DD-RSH-CAM run on zinc-blende boron monophosphide, Br substituting for P (Br_P) finished: no-phonon line energy for electron trapping by the defect in charge state +2 = 1.03 eV